As₂Ba₂Ca₂O (I4/mmm, no. 139) | the RPA on formation and cohesion (on r2SCAN's orbitals) | cohesive energy by the RPA: 4.04 eV per atom | formation energy by the RPA: -1.92 eV per atom
SbB3O6 (C2) | the RPA on formation and cohesion (on r2SCAN's orbitals) | cohesive energy by the RPA: 5.74 eV per atom | formation energy by the RPA: -2.31 eV per atom
N₃Y₂Zr (P-3m1, no. 164) | the RPA on formation and cohesion (on r2SCAN's orbitals) | cohesive energy by the RPA: 6.70 eV per atom
SiTa (Immm, no. 71) | the RPA on formation and cohesion (on r2SCAN's orbitals) | cohesive energy by the RPA: 6.70 eV per atom | formation energy by the RPA: -0.432 eV per atom
BaSe₄SiSr (P2₁/m, no. 11) | the RPA on formation and cohesion (on r2SCAN's orbitals) | cohesive energy by the RPA: 4.11 eV per atom | formation energy by the RPA: -1.64 eV per atom
OTi₃Zn (Cmcm, no. 63) | the RPA on formation and cohesion (on r2SCAN's orbitals) | cohesive energy by the RPA: 4.71 eV per atom
F₆IrZn (R-3, no. 148) | the RPA on formation and cohesion (on r2SCAN's orbitals) | cohesive energy by the RPA: 3.41 eV per atom | formation energy by the RPA: -1.83 eV per atom
gallium(III) arsenate (C222₁, no. 20) | the RPA on formation and cohesion (on r2SCAN's orbitals) | cohesive energy by the RPA: 4.29 eV per atom
Ba₂O₆SeSr (Fm-3m, no. 225) | the RPA on formation and cohesion (on r2SCAN's orbitals) | cohesive energy by the RPA: 4.61 eV per atom | formation energy by the RPA: -2.39 eV per atom
anhydrous calcium sulfate (Pnma, no. 62) | the RPA on formation and cohesion (on r2SCAN's orbitals) | cohesive energy by the RPA: 4.69 eV per atom | formation energy by the RPA: -2.33 eV per atom [observed: CaSO4 (Cmcm): cohesive energy 2887.8 kJ/mol (298.15 K, enthalpy of atomisation at 298 K); CaSO4 (insoluble anhydrite, Cmcm): formation enthalpy -1434.1 kJ/mol (298.15 K)]
ZnHfN2 (P3m1) | the RPA on formation and cohesion (on r2SCAN's orbitals) | cohesive energy by the RPA: 5.35 eV per atom | formation energy by the RPA: -1.10 eV per atom
HfZnAl (Imma) | the RPA on formation and cohesion (on r2SCAN's orbitals) | cohesive energy by the RPA: 3.91 eV per atom | formation energy by the RPA: -0.35 eV per atom
Hf₂Zn (I4/mmm, no. 139) | the RPA on formation and cohesion (on r2SCAN's orbitals) | cohesive energy by the RPA: 4.75 eV per atom | formation energy by the RPA: -0.15 eV per atom